[DD-RSH-CAM] CuAlSnSe4 (space group #82), substitutional Si on the Al site (remark: further charges may be stable): (1+/1-) CTL above the VBM = 1.77 eV, (1+/1-) CTL below the CBM = 0.21 eV
[r2SCAN with HSE06 band edges] quartz-type boron arsenate, substitutional N on the O site, 6c (0.13, 0.72, 0.29): (1+/0) CTL above the VBM = 1.37 eV, (1+/0) CTL below the CBM = 5.20 eV, (0/1-) CTL above the VBM = 3.34 eV, (0/1-) CTL below the CBM = 3.23 eV
[HSE06] ordered Sr0.2Ca0.8O (space group #12), interstitial O: (0/2-) CTL above the VBM = 3.32 eV, (0/2-) CTL below the CBM = 1.84 eV
[r2SCAN with HSE06 band edges] Cu2TiSe3 (space group #12), Cu antisite on the Ti site (remark: further charges may be stable): (1-/2-) CTL above the VBM = 0.69 eV, (1-/2-) CTL below the CBM = 0.15 eV
[r2SCAN with HSE06 band edges] HfZrO4 (space group Cmmm), In on Zr's site (remark: further charges may be stable): (0/1-) CTL above the VBM = 0.63 eV, (0/1-) CTL below the CBM = 4.67 eV
[r2SCAN with HSE06 band edges] PtP2O6 (space group Pmna), interstitial O (remark: further charges may be stable): (0/1-) CTL above the VBM = 1.40 eV, (0/1-) CTL below the CBM = 2.99 eV, (1-/2-) CTL above the VBM = 2.72 eV, (1-/2-) CTL below the CBM = 1.67 eV
[HSE06] CaTe2O5 (space group #14), vacancy on the Te sublattice, site multiplicity 4, Wyckoff letter e, coordinates 0.26 0.68 0.22: (1+/0) CTL above the VBM = 1.18 eV, (1+/0) CTL below the CBM = 3.53 eV, (0/1-) CTL above the VBM = 2.31 eV, (0/1-) CTL below the CBM = 2.41 eV
[HSE06] AgCuCdSnSe4 (space group I-4), Ag vacancy: (0/1-) CTL above the VBM = 0.03 eV, (0/1-) CTL below the CBM = 0.58 eV
[r2SCAN with HSE06 band edges] zinc-blende ZnSe (space group F-43m), Cr on Zn's site: (2+/1+) CTL above the VBM = 0.03 eV, (2+/1+) CTL below the CBM = 2.39 eV, (1+/0) CTL above the VBM = 0.82 eV, (1+/0) CTL below the CBM = 1.60 eV, (0/1-) CTL above the VBM = 2.02 eV, (0/1-) CTL below the CBM = 0.39 eV [measured: ZnSe (F-43m): defect level above the valence band = 0.44 eV (for Cr, single donor (0/+)), defect level above the valence band = 0.46 eV (for Cr, donor (0/+), substitutional on cation site), defect level above the valence band = 2.24 eV (for Cr, single acceptor (0/-), optical value), defect level above the valence band = 2.1 eV (for Cr, acceptor (-/0), substitutional on cation site)]
[HSE06] hexagonal Y2O2S (space group P-3m1), interstitial S (remark: further charges may be stable): (0/2-) CTL above the VBM = 2.59 eV, (0/2-) CTL below the CBM = 1.55 eV
[DD-RSH-CAM] Mg2P2Se6 (space group #148), substitutional I on the Se site: (1+/0) CTL above the VBM = 1.86 eV, (1+/0) CTL below the CBM = 1.58 eV, (0/1-) CTL above the VBM = 2.18 eV, (0/1-) CTL below the CBM = 1.26 eV
[DD-RSH-CAM] CuGa2AsS2 (space group #119), vacancy on the S sublattice: (0/1-) CTL above the VBM = 0.83 eV, (0/1-) CTL below the CBM = 0.66 eV
[r2SCAN with HSE06 band edges] Sr3GeO5 (space group #130), substitutional Ni on the Ge site (remark: further charges may be stable): (0/1-) CTL above the VBM = 1.13 eV, (0/1-) CTL below the CBM = 3.49 eV, (1-/2-) CTL above the VBM = 3.02 eV, (1-/2-) CTL below the CBM = 1.61 eV, (2-/3-) CTL above the VBM = 4.62 eV, (2-/3-) CTL below the CBM = 0.00 eV
[HSE06] BaAl2O(BO3)2 (space group #155), substitutional Gd on the Ba site (remark: 4f levels left out): (1+/0) CTL above the VBM = 5.42 eV, (1+/0) CTL below the CBM = 0.96 eV, (0/1-) CTL above the VBM = 5.82 eV, (0/1-) CTL below the CBM = 0.56 eV
[HSE06] YAl3N4 (space group #8), interstitial N: (3+/2+) CTL above the VBM = 0.67 eV, (3+/2+) CTL below the CBM = 3.07 eV, (0/1-) CTL above the VBM = 1.97 eV, (0/1-) CTL below the CBM = 1.77 eV, (1-/3-) CTL above the VBM = 3.53 eV, (1-/3-) CTL below the CBM = 0.21 eV
[r2SCAN with HSE06 band edges] hexagonal InGaO3 (space group #194), substitutional Mg on the Ga site: (0/1-) CTL above the VBM = 1.26 eV, (0/1-) CTL below the CBM = 2.02 eV
[r2SCAN with HSE06 band edges] Ag2CdO4 (space group #88), substitutional Li on the Cd site: (1+/1-) CTL above the VBM = 0.65 eV, (1+/1-) CTL below the CBM = 1.50 eV
[HSE06] octalithium plumbate (Li8PbO6) (space group #148), interstitial O: (1+/0) CTL above the VBM = 0.89 eV, (1+/0) CTL below the CBM = 3.20 eV, (0/2-) CTL above the VBM = 3.21 eV, (0/2-) CTL below the CBM = 0.87 eV
[r2SCAN with HSE06 band edges] SrWON2 (space group #1), substitutional S on the N site, position 1a, x/a = 0.26, y/b = 0.71, z/c = 0.74 (remark: further charges may be stable): (1+/1-) CTL above the VBM = 1.21 eV, (1+/1-) CTL below the CBM = 0.20 eV
[PBE0] wurtzite AlN (space group P63mc), S on N's site next to a vacancy of N (remark: S_N–v_N(+4) may not be converged): (4+/3+) CTL above the VBM = 0.79 eV
[r2SCAN with HSE06 band edges] β-gallium sesquiselenide (space group #9), vacancy on the Ga sublattice, position 4a, x/a = 0, y/b = 0.09, z/c = 0: (1+/1-) CTL above the VBM = 0.32 eV, (1+/1-) CTL below the CBM = 1.79 eV, (1-/2-) CTL above the VBM = 1.51 eV, (1-/2-) CTL below the CBM = 0.60 eV, (2-/3-) CTL above the VBM = 1.72 eV, (2-/3-) CTL below the CBM = 0.39 eV
[PBE0] HfSiO4 (space group I41/amd), Si on Hf's site next to a vacancy of Hf (remark: Si_Hf–v_Hf(-4) may not be converged): (2-/4-) CTL above the VBM = 2.29 eV
[HSE06] gittinsite (CaZrSi2O7), substitutional Tm on the Ca site (remark: further charges may be stable; 4f levels left out): (1+/0) CTL above the VBM = 5.80 eV, (1+/0) CTL below the CBM = 0.80 eV
[HSE06] BaYAgSe3 (space group #63), substitutional N on the Se site, 4c (0, 0.08, 0.25) (remark: further charges may be stable): (2+/1-) CTL above the VBM = 0.04 eV, (2+/1-) CTL below the CBM = 2.03 eV